DFT results

CuGeSiP$_{3}$ in Cm; WC; mean density of states in a window of roughly ±0.4 eV centred on E$_{F}$ 0.212 states/eV per atom
vanadium disulfide in P4$_{2}$/mnm, +3.38% shear, axes [001] and [110]; r2SCAN; average nearest-neighbor distance 2.284 Å; shortest S nearest-neighbour distance 2.276 Å; longest S bond length in the first coordination shell 2.394 Å
Sc$_{6}$Mg$_{2}$O in Fm$\bar{3}$m, (110) biaxial strain, ε = -4.5%; PBEsol; mean density of states in a window of roughly ±0.2 eV centred on E$_{F}$ 1.102 states/eV per atom; strain energy per atom 41.03 meV atom⁻¹; average of the two in-plane principal stresses (tension taken as positive) -7.433 GPa
ZnNi$_{8}$ in I4/mmm, +2% strain along the [110] axis, no transverse cell relaxation; PBEsol; mean density of states in a window of roughly ±0.2 eV centred on E$_{F}$ 1.589 states/eV per atom; spin polarization ratio near the Fermi energy -70.24 %; highest spin moment of any atom 0.520 μB; strain energy per atom 3.902 meV atom⁻¹; σ$_{uniaxial}$ (tensile > 0) 5.519 GPa
Ba3Mo2O9 in R-3m; r2SCAN; C33 164.1 GPa; C44 47.19 GPa; Poisson's ratio (Voigt–Reuss–Hill average) 0.267; longitudinal wave velocity of the polycrystalline aggregate 5.372 km/s; v$_{t}$ (polycrystal) 3.027 km/s; Θ$_{D}$ (elastic) 414.8 K
ordered HgSe$_{0.125}$Te$_{0.875}$ in Fmm2; CAM-B3LYP (remark: doubtful: the run may have ended in a false, metastable or unconverged electronic or spin state); calculated lowest direct bandgap 0.699 eV
GaPdSc in P$\bar{6}$m2; WC+SOC; calculated bandgap 0.0 eV
Sr$_{2}$CN$_{2}$Cl$_{2}$ in P$\bar{3}$m1; HSE06+BSE; electron–hole binding energy of the lowest direct excitonic state 1.412 eV; n(589 nm) with excitonic effects 1.788